DFT results

Within PET-OMAD-S (machine-learned potential), MgCdHg3ZnTe6 (P1, No. 1) (ε_[010] = +3.6%, uniaxial) is found to have a total energy per atom referenced to zero strain of 4.961 meV per atom and an applied uniaxial stress (σ > 0 for tension) of 1.373 GPa.